{"compound": "tetragonal BaCoNiP2", "space_group": "I-4m2, #119", "method": "HSE06", "remark": "without LO-TO splitting", "top zone-centre optical mode [cm-1]": 337}
{"compound": "orthorhombic Sb3Al2P3As2", "space_group": "Imm2, #44", "method": "MACE-MPA-0 (machine-learned potential)", "remark": "without LO-TO splitting", "top zone-centre optical mode [cm-1]": 395}
{"compound": "MgZrIrTl", "space_group": "F-43m", "method": "HSE06", "remark": "without LO-TO splitting", "top zone-centre optical mode [cm-1]": 284}
{"compound": "monoclinic HfZrSnS6", "space_group": "Cm, #8", "system": "+2% isotropic strain within the (001) plane", "method": "PET-MAD-S 1.6+D3(BJ) (machine-learned potential)", "remark": "without LO-TO splitting", "top zone-centre optical mode [cm-1]": 332}
{"compound": "rhombohedral La2AsTe", "space_group": "R3m, #160", "method": "GGA-PBEsol", "remark": "without LO-TO splitting", "top zone-centre optical mode [cm-1]": 177}
{"compound": "α-tin(II) sulfide", "system": "-3% isotropic strain within the (001) plane", "method": "GGA-PBEsol", "remark": "without LO-TO splitting", "top zone-centre optical mode [cm-1]": 283}
{"compound": "tetragonal LaNi2Ga2", "space_group": "I4/mmm, #139", "method": "GGA-PBEsol", "remark": "without LO-TO splitting", "top zone-centre optical mode [cm-1]": 250}
{"compound": "BaRhCoSb2", "space_group": "I-4m2", "method": "GGA-PBEsol", "remark": "without LO-TO splitting", "top zone-centre optical mode [cm-1]": 225}
{"compound": "monoclinic Ta5Mo", "space_group": "C2/m, #12", "method": "PET-OMat-S (machine-learned potential)", "remark": "without LO-TO splitting", "top zone-centre optical mode [cm-1]": 190}
{"compound": "Mg2Si2P3Sb", "space_group": "C2", "method": "GGA-PBEsol", "remark": "without LO-TO splitting", "top zone-centre optical mode [cm-1]": 470}
{"compound": "trigonal Ga4NP2Sb", "space_group": "P3m1, #156", "system": "under uniaxial strain of -2% in the [1-100] direction", "method": "GGA-PBEsol", "remark": "without LO-TO splitting", "top zone-centre optical mode [cm-1]": 590}
{"compound": "triclinic KYIn2I5Cl", "space_group": "P1, #1", "method": "HSE06", "remark": "without LO-TO splitting", "top zone-centre optical mode [cm-1]": 247}
{"compound": "orthorhombic CdGePAs", "space_group": "I212121, #24", "method": "LDA", "remark": "without LO-TO splitting", "top zone-centre optical mode [cm-1]": 357}
{"compound": "Sr2ZrTiN4", "space_group": "P4mm", "method": "GGA-PBEsol", "remark": "without LO-TO splitting", "top zone-centre optical mode [cm-1]": 795}
{"compound": "3R-niobium diselenide", "method": "HSE06+D3(BJ)", "remark": "without LO-TO splitting", "top zone-centre optical mode [cm-1]": 307}
{"compound": "Ba2Fe2Rh2SbAs3", "space_group": "C2", "method": "MACE-MPA-0 (machine-learned potential)", "remark": "without LO-TO splitting", "top zone-centre optical mode [cm-1]": 235}
{"compound": "ZrTi2AgN", "space_group": "P4/mmm", "system": "+1% uniaxial strain along [110]", "method": "GGA-PBEsol", "remark": "without LO-TO splitting", "top zone-centre optical mode [cm-1]": 626}
{"compound": "trigonal CaMg2Sb2", "space_group": "P-3m1, #164", "system": "+2% isotropic strain within the (0001) plane", "method": "GGA-PBEsol", "remark": "without LO-TO splitting", "top zone-centre optical mode [cm-1]": 239}
{"compound": "orthorhombic ZrTa2C", "space_group": "Cmmm, #65", "system": "+2% isotropic strain within the (001) plane", "method": "PET-OMat-S (machine-learned potential)", "remark": "without LO-TO splitting", "top zone-centre optical mode [cm-1]": 684}
{"compound": "rhombohedral NaGeSb", "space_group": "R3m, #160", "method": "vdW-DF", "remark": "without LO-TO splitting", "top zone-centre optical mode [cm-1]": 205}
{"compound": "tetragonal Ag4SnSb", "space_group": "P4/mmm, #123", "system": "+1% isotropic strain within the (110) plane", "method": "r²SCAN", "remark": "without LO-TO splitting", "top zone-centre optical mode [cm-1]": 141}
{"compound": "trigonal Zr2Te", "space_group": "P-3m1, #164", "method": "HSE06", "remark": "without LO-TO splitting", "top zone-centre optical mode [cm-1]": 250}
{"compound": "tetragonal LaMo2Ga2C", "space_group": "P4/mmm, #123", "method": "r²SCAN", "remark": "without LO-TO splitting", "top zone-centre optical mode [cm-1]": 577}
{"compound": "trigonal Ca2LaS3", "space_group": "P-3m1, #164", "method": "PET-OMat-S (machine-learned potential)", "remark": "without LO-TO splitting", "top zone-centre optical mode [cm-1]": 289}
{"compound": "rhombohedral CaAgSeCl", "space_group": "R-3m, #166", "system": "+1.5% isotropic strain within the (0001) plane", "method": "HSE06+D3", "remark": "without LO-TO splitting", "top zone-centre optical mode [cm-1]": 251}
{"compound": "orthorhombic LiGaSeS", "space_group": "I212121, #24", "system": "-0.75% isotropic strain within the (001) plane", "method": "GGA-PBEsol", "remark": "without LO-TO splitting", "top zone-centre optical mode [cm-1]": 381}
{"compound": "orthorhombic Sr4Au4As3P", "space_group": "Imm2, #44", "system": "-0.5% isotropic strain within the (001) plane", "method": "HSE06", "remark": "without LO-TO splitting", "top zone-centre optical mode [cm-1]": 306}
{"compound": "anti-CdI2-type dititanium oxide", "space_group": "P-3m1, #164", "system": "under uniaxial strain of +1% in the [1-100] direction", "method": "LDA", "remark": "without LO-TO splitting", "top zone-centre optical mode [cm-1]": 527}
{"compound": "chalcopyrite cadmium silicon phosphide", "system": "+2% isotropic strain within the (100) plane", "method": "r²SCAN", "remark": "without LO-TO splitting", "top zone-centre optical mode [cm-1]": 465}
{"compound": "orthorhombic CaPtPb2O6", "space_group": "Cmmm, #65", "system": "at 7.5 GPa", "method": "optB88-vdW", "remark": "without LO-TO splitting", "top zone-centre optical mode [cm-1]": 626}
{"compound": "CdSe", "space_group": "Fm-3m", "system": "+2.4% biaxial strain in the (110) plane, other dimensions held", "method": "vdW-DF-cx", "remark": "without LO-TO splitting", "top zone-centre optical mode [cm-1]": 85, "lab value": "unstrained CdSe (wurtzite, P63mc): zone-centre TO phonon = 172 cm⁻¹ (single crystal, E1)"}
{"compound": "tetragonal YNiHgGe2", "space_group": "I-4m2, #119", "system": "+0.75% isotropic strain within the (001) plane", "method": "GGA-PBEsol", "remark": "without LO-TO splitting", "top zone-centre optical mode [cm-1]": 277}